Calculated properties

| Compound | Symmetry | Case | Theory | Atomic volume [Å³ per atom] |
|---|---|---|---|---|
| FePb2TaO6 | Fm-3m | ε_biax = +2% in the (111) plane | PET-OMat-S (machine-learned potential) | 13 |